crystal & symmetry & method & E_form [eV/atom] & experimental value \\
\hline
Sr3Cu5O10 & P-1 & r²SCAN & -1.56 & - \\
ZnCu2NiSb2 & R3m & r²SCAN & -0.08 & - \\
NiSc2 & I4/mcm & PBE & -0.31 & - \\
BePt2GdSi & I4mm & r²SCAN & -1.01 & - \\
Sr7LaAs6 & R3 & PBE & -1.18 & - \\
orthorhombic lanthanum orthoborate & - & HSE06 & -3.22 & - \\
(AsCl3)(BrCl)(Cl2) & P-1 & r²SCAN+rVV10 & -0.50 & - \\
NbLi4Se2Cl3 & P63/mmc & r²SCAN+rVV10 & -1.77 & - \\
PuMo2O7 & Cmc21 & r²SCAN & -2.46 & - \\
CoPuH8 & Fm-3m & r²SCAN & -0.06 & - \\
Ta2WGeC & Cmcm & PBE & -0.31 & - \\
scheelite-type strontium molybdate(VI) & I41/a & r²SCANh & -2.75 & formation enthalpy = -1561.1 kJ/mol (298 K) \\